First-principles data

- isolated slab with 8 metal-atom layers built from bulk P42/nmc HfO2 in the (100) orientation, orientation given for a 3.6 × 3.6 × 5.2 Å bulk cell, each surface with 1 NH in place of 1 O per 37 Å²: HSE06 on r2SCAN+rVV10 geometries (remark: not checked against measurements; it may have no barrier to the lower form; sensitive to the arrangement of H; only metastable; the k-mesh can miss a band edge) electron affinity averaged over both surfaces 1.26 eV